Simulation summary

[LDA] Bi2Te2Se (space group R3m), 2D slab, 1L: cleaving energy = 0.33 J m-2
[PBE] delafossite InCuO2, Mg incorporated on the In sublattice (Mg_In), on 1 of 7 sublattice sites: cell parameter a = 3.320 angstrom, cell parameter along the c axis = 17.50 angstrom, mean dopant–neighbour distance over the 6 closest atoms = 2.144 angstrom, lattice volume change on a per-atom basis = -2.445 %
[PBE] FeAuSe2 (space group R3m): DOS within ~0.2 eV of E_F = 1.063 states/eV per atom, mean Fermi velocity ⟨v_F⟩ = 2.158 10⁵ m/s, spin polarization near the Fermi level = -44.29 %, maximum site-projected spin moment = 3.110 μB
[PBE+D3] MgO, (001)-oriented film, roughly 8 Å in thickness, outermost Mg sites occupied by Zn: ionization potential (IP) = 4.80 eV
[MACE-MPA-0 (machine-learned potential)] VHfSi4 (space group Amm2): volume = 14.6 Å³/atom
[HSE06] HgZnSeTe (space group R3m), (11-20) surface, 8.6 Å slab: calculated electronic band gap = 1.85 eV
[PBE+D3(BJ)] ReSTe (space group P63mc), sheet, 1 layer: cleaving energy = 0.68 J m-2
[PBEsol] NbTaSc2O8 (space group P2): average nearest-neighbor distance around Ta (CN = 6) = 2.002 angstrom, average nearest-neighbor distance around Nb (CN = 6) = 2.003 angstrom
[LDA] CuAl (space group R-3m), (11-20) surface, 8.3 Å slab (remark: doubtful: it includes the strain energy of another functional's geometry): surface formation energy = 1.42 J m-2
[PBE+rVV10L+U] CoCl2, 2D slab: maximum site-projected spin moment = 2.647 μB
[MACE-MPA-0 (machine-learned potential)] Sc4CdZnO8 (space group R3m): bulk elastic modulus = 115 GPa
[rev-vdW-DF2] GeSb2STe3 (space group R3m), 2D slab, 1L: calculated smallest direct gap = 0.403 eV